First-principles data

Ti substituting for Si at the coincidence interface of C54 TiSi2(001) with bcc Ta(110), one antisite atom per 1.18 nm², matched at 6:15 surface cells, rotated by 10.7°, Ta strained by 1.6% and 0.2%, with a the shortest axis and c the longest | r2SCAN (remark: not checked against measurements; an idealized interface, with no sites tried inside the Ta; the conductor would break within itself first) | free-surface segregation energy from a substitutional site in bulk TiSi2 (negative if bound) (antisite atom on the Ta fracture surface): 0.80 eV